First-principles data

- Ti8C5 (R-3m, No. 166), point defect Ga(Ti) (3-fold site), 1 of 16 replaced: DFT-r2SCAN unit-cell parameter a 6.118 Å, length of lattice vector c 14.80 Å, doped-site bond distance d_avg, averaged over the 3 nearest neighbours 2.262 Å, ΔV_atom/V_atom -0.478 %
- LaHfP2 (R-3m, No. 166), neutral point defect V(La), 28 atoms per supercell: MS-B86bl mean density of states in a window of roughly ±0.4 eV centred on E_F 0.293 states/eV per atom
- Cd2SnSe4 (I-42m, No. 121), point defect Sb(Se), 1 of 20 replaced: HSEsol calculated widest band gap in the vicinity of the Fermi level 1.035 eV, calculated energy of the lowest unoccupied state relative to the highest occupied state 1.035 eV, net spin magnetic moment per cell 1 Bohr magnetons, max. atomic spin moment m_s 0.372 Bohr magnetons
- Ag2TlAsS4 (I222), (010) surface, 10.2 Å film: DFT-r2SCAN mean nearest-neighbour distance 2.399 Å, extent of the slab's atomic coordinates along the surface normal 9.560 Å, min. internuclear distance 2.157 Å
- NbAuIn (P63/mmc, No. 194): DFT (LDA) mean density of states in a window of roughly ±0.4 eV centred on E_F 0.921 states/eV per atom
- MnCo4Ni8(100) surface (C2/m, No. 12), film 3.9 angstroms in thickness: DFT-r2SCAN mean density of states in a window of roughly ±0.2 eV centred on E_F 0.899 states/eV per atom, spin polarization near the Fermi level -69.99 %, max. atomic spin moment m_s 3.628 Bohr magnetons
- ordered Ga0.2Al0.8As0.6Sb0.4 (I-4m2, No. 119), neutral point defect Sb(Al) (site 2 of 2), 30 atoms per supercell: sX-LDA calculated widest band gap in the vicinity of the Fermi level 0.413 eV, calculated energy of the lowest unoccupied state relative to the highest occupied state 0.308 eV
- Ga5NPAs3 (Cm), (010) surface, 7.6 Å film: DFT-PBEsol E_surf 0.6 J m-2
- Ta3NbNi4Pt4 (Pmm2): MS-PBEl (remark: doubtful: it includes the strain energy of another functional's geometry) formation enthalpy -0.5 eV per atom
- SnGeSeTe (R3m), (010) surface, 4.2 Å film: HISS (remark: doubtful: it includes the strain energy of another functional's geometry) E_surf 0.1 J m-2
- CaMgSc4O8 (R3m, No. 160), neutral point defect V(O) (next to 4 Sc), 28 atoms per supercell: DFT-HSE06 calculated widest band gap in the vicinity of the Fermi level 3.232 eV, calculated energy of the lowest unoccupied state relative to the highest occupied state 2.338 eV
- Ta2AlC MAX phase (P63/mmc), (10-10) surface, 8.0 Å film: DFT-r2SCAN mean density of states in a window of roughly ±0.2 eV centred on E_F 0.491 states/eV per atom
- VPt4(110) surface (I4/m, No. 87), film 13.0 angstroms in thickness: DFT-PBEsol E_surf 2.6 J m-2
- Au5In(110) surface (P2/m, No. 10), film 11.4 angstroms in thickness: DFT (LDA) (remark: doubtful: it includes the strain energy of another functional's geometry) E_surf 1.0 J m-2
- LaRhAl4Si2 (P4/mmm), neutral C interstitial, 32-atom cell: HISS+SOC mean density of states in a window of roughly ±0.4 eV centred on E_F 0.198 states/eV per atom
- Co2HfSi2 (I4/mmm, No. 139), point defect Al(Si), 1 of 10 replaced: DFT-PBEsol substitutional energy 1.3 eV
- ZrCuAl2 (P4/mmm, No. 123), neutral point defect C(i), 32 atoms per supercell: DFT-r2SCAN largest displacement of a host atom 0.108 Å
- InAu2Sb (P-6m2), neutral Au-on-In antisite, 32-atom cell, from the pure elements: WC (remark: doubtful: it includes the strain energy of another functional's geometry) energy of formation 1.0 eV
- CsHIF7 (P-1, No. 2), point defect Tl(Cs), 1 of 4 replaced: DFT-HSE06 substitutional energy 2.4 eV
- MgYTl, (10-10) film, about 13 Å thick, with Au for the outermost Tl: DFT-PBEsol calculated bandgap energy 0.0 eV
- TaFeB4 (P6/mmm), (11-20) surface, 4.6 Å film: DFT-HSE06 (remark: doubtful: the cells may be in different spin or electronic states, so their differences needn't come from the stated change) WF 5.0 eV
- Zr2Sn (Pnma, No. 62), neutral point defect Zr(i), 24 atoms per supercell: v2-sregTM mean density of states in a window of roughly ±0.4 eV centred on E_F 0.816 states/eV per atom
- Ca2Mg3Ir(10-10) surface (P63/mmc, No. 194), film 10.2 angstroms in thickness: mBEEF WF 3.0 eV
- BaBi2O4 (R-3m, No. 166), two-dimensional crystal, 2-layer: HISS conduction band minimum below the vacuum level 1.7 eV
- V3Mo5 (P4/mmm, No. 123), point defect W(V) (site 1 of 2), 1 of 12 replaced: r²SCAN-L mean density of states in a window of roughly ±0.4 eV centred on E_F 0.607 states/eV per atom
- MgSO4 (I-4): HSEsol calculated bandgap energy 7.4 eV
- CaHfNi2 (P4/mmm, No. 123): DFT-HSE06 mean density of states in a window of roughly ±0.2 eV centred on E_F 0.434 states/eV per atom, ⟨v_F⟩ 5.930 10⁵ m/s
- ordered MnAs0.5Sb0.5(11-20) surface (P-6m2, No. 187), film 3.7 angstroms in thickness: DFT-r2SCAN WF 4.7 eV
- La2PtN2 (I4/mmm): DFT-HSE06 calculated bandgap energy 0.2 eV
- TiPt8 (I4/mmm), Au substituting for Pt (next to 11 Pt and 1 Ti), 12.5% Au: r²SCAN-L mean density of states in a window of roughly ±0.4 eV centred on E_F 0.806 states/eV per atom
- Zr2Pt2Ga (C2/c), (010) surface, 11.2 Å film: DFT-PBEsol E_surf 1.9 J m-2
- Sc4Pt2PdAg (R-3m, No. 166), neutral point defect V(Ag), 32 atoms per supercell: DFT-HSE06 mean density of states in a window of roughly ±0.4 eV centred on E_F 0.506 states/eV per atom